DFT results

Q: What does r²SCAN+rVV10 give for the (11-20) surface plane of CoPtNiSi3 (cobalt platinum nickel silicide) (#160) (7.4 Å thick layer) (remark: doubtful: the cells may differ in a second way, such as a distortion that only some of them made, so their differences needn't come from the stated change)?
A: The work function is 4.95 eV.

Q: What does DFT-r2SCAN give for the (110) surface plane of PtNiCu3 intermetallic (#44) (8.4 Å thick layer)?
A: The work function is 5.10 eV.

Q: What does r²SCAN+rVV10 give for the (010) surface plane of CFe2Sc2Sn2 (#12) (8.4 Å thick layer)?
A: The work function is 3.93 eV.

Q: What does DFT-PBEsol give for a (110)-cut slab of HgSb2 (mercury antimonide) (with a thickness of about 10 Å)?
A: The work function is 4.35 eV.

Task: estimate the DFT-HSE06 result for the (100) surface plane of La2SbTe3 (#129) (11.1 Å thick layer).
Answer: work function 4.82 eV

Q: What does vdW-DF give for the (001) surface of BaNi3Ga2 (P-1) (13.9 Å film)?
A: The work function is 2.49 eV.

Task: estimate the HSE12s result for the (10-10) surface of Sc4RhPt2Zn (R-3m) (4.0 Å film).
Answer: work function 3.05 eV

Q: What does HISS give for the (100) surface plane of Ni2Cu13 intermetallic (#2) (8.1 Å thick layer)?
A: The work function is 4.45 eV.

Q: What does BLYP give for the (11-20) surface plane of La4Au2Ag3 intermetallic (#164) (10.2 Å thick layer)?
A: The work function is 2.12 eV.

Task: estimate the DFT-PBEsol result for the (11-20) surface plane of RuPt intermetallic (#187) (8.2 Å thick layer).
Answer: work function 5.08 eV

Task: estimate the GAM result for the (100) surface plane of FPrS (#129) (3.9 Å thick layer).
Answer: work function 5.46 eV

Task: estimate the DFT-HSE06 result for the (001) surface plane of HfTa5W6 intermetallic (#71) (20.5 Å thick layer).
Answer: work function 5.02 eV

Task: estimate the BLYP result for the (100) surface plane of La4GaSb (lanthanum gallium antimonide) (#15) (4.1 Å thick layer).
Answer: work function 1.55 eV

Task: estimate the DFT-PBEsol result for the (110) surface plane of TiRh5Ga4 intermetallic (#123) (4.2 Å thick layer).
Answer: work function 4.69 eV

Q: What does HISS give for the (10-11) surface plane of MgNi6Ge6 (magnesium nickel germanide) (#191) (7.6 Å thick layer)?
A: The work function is 4.77 eV.

Q: What does DFT-PBEsol give for the (100) surface plane of Sr2Pd2Ga intermetallic (#71) (6.5 Å thick layer)?
A: The work function is 2.81 eV.